formula; space group; system; method; remark; result
trigonal NaMgAu2In2; P-3m1, trigonal; -; r2SCAN; -; E_f -0.39 eV atom⁻¹
Hg2CdSTe2; Cm; on the lattice of Hg2ZnSTe2; mTASK; -; calculated minimum direct band gap 0.560 eV
Ag2SnSTe2; P3m1; -; HSE06; -; cell volume per atom 24.4 Å³ per atom
La2PdCuAl4; Amm2; -; r2SCAN; -; E_f -0.63 eV atom⁻¹
SrC6; R-3m; -; PET-OMat-S (machine-learned potential); -; bulk elastic modulus 163 GPa
orthorhombic BaAl2O4; Ama2, orthorhombic; under biaxial strain of +2% in the (001) plane; MACE-MPA-0 (machine-learned potential); -; "strain energy 6.640 meV/atom; average in-plane normal stress (+ tensile, − compressive) 3.338 GPa"
MoN2F4; P-1; -; rVV10; -; maximum site-projected spin moment 1.197 Bohr magnetons
HfV2N; P4/nmm; -; r2SCAN; without LO-TO splitting; maximum zone-center phonon frequency (no LO-TO splitting) 524 cm^-1
L21 HfAu2In; -; -; r2SCAN; -; calculated bandgap energy 0.00 eV
tetragonal Nb10MnRe; I4/mmm, tetragonal; -; optB88-vdW; -; density of electronic states g(E) within roughly 0.4 eV on either side of the Fermi level 0.988 states/eV per atom
orthorhombic Be2SnZn2Te5; Imm2, orthorhombic; -; PBEsol; -; cell volume per atom 27.3 Å³ per atom
rhombohedral HgZn3STe3; R3m, rhombohedral; -; HSE06; -; conduction-band effective mass 0.10 m_e